DFT results

Calculations on α-ditantalum carbide in P-3m1 ((0001) plane strained biaxially by +1%) with PBEsol yield a strain perpendicular to the (0001) plane of -0.557 %.
With PBE, we obtain for hexagonal Ge2Sn in P-6m2 ((0001) plane strained biaxially by +1%) a strain perpendicular to the (0001) plane of -0.367 %.